crystal  symmetry  case  theory  remark  result
hydrogen-terminated silicon (110) with one hydrogen atom on each outermost silicon atom  -  C atom (in C5H3F6O2; bonded to H and 2 C) of reacted hexafluoroacetylacetone (enol) (turned into C5H3F6O2 (with H from the slab, on Si)), areal coverage of 0.80 per square nanometer  r2SCAN ΔSCF on r2SCAN+rVV10 geometries  its lab check passed, but had no case like this; other products may be lower  C 1s BE (vs. E_vac of the adsorbate-free surface, one-point calibration to experiment) 289.61 eV
bare Al(111) surface  -  reaction H2 → H* + H* (dissociative adsorption), surface supercell of 1.10 nm²  transition-state theory on RPBE//r2SCAN+rVV10  r2SCAN+rVV10 missed its lab check on barriers  log₁₀ of the rate of crossing the barrier from the gas, per free site, in s⁻¹, at p = 1 Torr and T = 100 °C -11.1; log₁₀ of the rate of crossing the barrier from the gas, per free site, in s⁻¹, at p = 1 Torr and T = 200 °C -7.8; log₁₀ of the rate of crossing the barrier from the gas, per free site, in s⁻¹, at p = 1 Torr and T = 300 °C -5.7; log₁₀ of the rate of crossing the barrier from the gas, per free site, in s⁻¹, at p = 1 Torr and T = 400 °C -4.2
bare monoclinic ZrO2(-111)  -  Cl atom (bonded to 3 Zr of the surface) of the adsorbed product of the step SiCl3* → SiCl2* + Cl* (earlier: Si2Cl6 dissociates at its bond to SiCl3; SiCl3 = trichlorosilyl), coverage 0.75 per nm²  r2SCAN ΔSCF on r2SCAN+rVV10 geometries  its lab check passed, but had no case like this; the product may have lower forms  Cl 2p3/2 BE (vs. E_vac of the adsorbate-free surface, one-point calibration to experiment) 204.23 eV
aqueous [Ni(HO2)(H2O2)(O2)(H2O)3] + e⁻ = [Ni(HO2)3(H2O)3]⁻  -  ligand, in any protonation state: peroxide  PBE0-D3(BJ)/SMD//B3LYP-D4 with no outer waters and a literature proton hydration energy  the same calculation in ωB97M-V/SMD missed its lab check; the method's mean absolute error on like measurements is 0.38 V; a ligand is largely a radical, so the oxidation state is only formal  standard-state reduction potential referenced to SHE 0.00 V
the reaction Cu(P(CH3)3)(Cp)* → Cu(cyclo[CCHCHCHCH])(P(CH3)3)* + H* on Al-terminated θ-CuAl2(001) precovered with 6.0 C2H5 per nm²  -  1.83 nm² cell  harmonic transition-state theory on optB88-vdW//rev-vdW-DF2  the same calculation in rev-vdW-DF2 missed its lab check on clean surfaces' barriers; the barrier may be too high, as the path starts above the reactants' lowest state; the surface itself rearranges; the layer rearranges into a higher form than its reference, and a lower one may exist; the search may have missed a lower arrangement of the layer; may be too fast, as any rise to the separated fragments isn't counted  log10 of the reactive sticking probability at 300 °C, assuming no blocking by the layer -24.7
Ga-adatom-stabilized clean GaN(0001)-(2×2) surface  -  neutral Sb atom on N's site, surface supercell of 1.05 nm²  r2SCAN+rVV10  a structure isn't fully relaxed; includes a rearrangement of the surface; its electronic state is in doubt  Bader atomic charge of Sb in layer 2 -0.41 e
ordered Hf0.5Zr0.5O2  Pc, monoclinic  defect pair of Al substituting for Zr and Y substituting for Hf, polar orthorhombic phase, Hf and Zr in alternate (001) planes, charge -2, atom: Y with 7 O at 2.14 to 2.41 Å, part of the defect  DFT (r2SCAN)  -  ground-state q_Bader(Y) 2.24 e
surface reaction H2(ad) → 2 H(ad) on Ir(211) with coadsorbed cyclopentadienyl at 2.2 nm⁻²  -  A = 1.82 nm²  harmonic transition-state theory on r2SCAN+rVV10//rev-vdW-DF2  the same calculation in rev-vdW-DF2 missed its lab check on clean surfaces' barriers; any barrier to entering the layer is left out; the saddle is mainly another motion than the bond's breaking  log10 of the reactive sticking probability at 300 °C, assuming no blocking by the layer -0.7
amorphous In-Ga oxide (In:Ga = 1:5)  -  O atom (bonded to 1 In and 2 Ga at 1.84 to 2.19 Å), defect-free, quenched sample 8  LAK on r2SCAN geometries  such values missed their lab check; a learned potential made the glass  C_Q(¹⁷O) 5.21 MHz
B diffusion along the coincidence interface of Rh(111) with O-terminated α-quartz SiO2(0001)  -  matched at 13:4 surface cells, rotated by 13.9°, SiO2 strained by -1.5% and -1.5%  DFT (r2SCAN)  this method missed its lab check; an idealized interface; metastable, as the host can rebuild around the defect; some host atoms leave their sites in the lowest form  ΔE(B_i) relative to the most stable B state there 0.58 eV
α-cristobalite SiO2(101) surface with 4.9 single silanol groups per nm²  -  band of the antisymmetric Si-O stretch of O bonded to two Si (one mode per cell) at the reacting site before the step O-SiMe3* + SiH2(NEt2)2 → O-SiH2(NEt2)* + SiMe3(NEt2) (earlier: SiMe3(NMe2) binds at O-H and loses NMe2 as HNMe2), simulation cell of 1.6 nm²  rev-vdW-DF2  such values missed their lab check in r2SCAN+rVV10  wave number (harmonic) 1041 cm⁻¹
Ge in the symmetric tilt Σ3(112)/[1-10] GB of fcc Cu  -  one solute per 0.63 nm² of boundary area  DFT (r2SCAN)  this method missed its lab check  minimum segregation energy over all sites, relative to a substitutional site in bulk Cu (negative if bound) -0.11 eV
CdTe  -  cadmium–tellurium divacancy, charge state +2  DFT (r2SCAN)  -  net Bader charge of one cadmium atom located 5.7 Å from the centre of the defect 0.59 e; average net Bader charge of 2 cadmium atoms at a distance of 5.8 Å from the defect centre 0.59 e
Ru  P63/mmc, hexagonal  defect pair of copper and off-center chlorine, each replacing one ruthenium atom,, supercell of 96 sites, pair distance 2.81 Å, ideal sites 2.71 Å apart, 1 shared host neighbour, Cl with 3 neighbouring Ru  DFT (r2SCAN)  this method missed its lab check on indium's pairs in Cu and Ag; may include binding to the vacancy beside Cl  binding energy Eb (positive values indicate an attractive interaction) 0.331 eV
cleavage of adsorbed SiCl3I into adsorbed SiCl3 and I on NiSi(010)  -  -  non-spin-polarized r2SCAN+rVV10//rev-vdW-DF2 in VASP  the same calculation in rev-vdW-DF2 missed its lab check; these minima needn't be the lowest  ΔE‡_fwd relative to the local minimum adjoining the TS on the reactant side 0.325 eV; reverse barrier from the local minimum just after the transition state 1.825 eV
Si0.5Ge0.5(100)-(2×1), with one H on each dimer atom  -  etch step (*Ge)2(*GeH)SiH + HCl(g) → (*Ge)(*GeH)SiHCl + *GeH (HCl breaking the Si-Ge back bond), at the Si that starts bonded to H at 1.49, Ge at 2.38, Ge at 2.39 and Ge at 2.45 Å, whose 2.38 Å bond breaks, 1.22 nm² cell  HSE06-D3(BJ)//r2SCAN+rVV10 with a ωB97M-V cluster correction  r2SCAN+rVV10 missed its lab check on barriers; a lower path may exist; one random arrangement of the alloy  E_act (adsorbed reactants → TS) 1.57 eV; relative TS energy (separated reactants = 0) 1.36 eV; reverse activation barrier 1.41 eV; overall reaction barrier, taken as the greatest climb from any state to one after it 1.57 eV